{"compound": "MgTeO4", "space_group": "Pbcn", "system": "temperature: 300", "method": "HSE06", "lattice thermal conductivity along the c axis at 300 K (BTE, HSE06) [W m⁻¹ K⁻¹]": 9.09}
{"compound": "CaNi4Sb2", "space_group": "I4/mcm", "method": "r2SCAN", "K0 [GPa]": 125}
{"compound": "Sr2CaBN3", "space_group": "P4/mmm", "method": "a fit to the RPA's screening (on r2SCAN's bands)", "screening wavenumber [Å⁻¹]": 1.31}
{"compound": "chalcopyrite CdSnP2", "space_group": "I-42d", "method": "r2SCAN, quasi-harmonic to first order", "thermal expansion coefficient along the c axis at 300 K calculated with r2SCAN [×10⁻⁶ K⁻¹]": 4.2}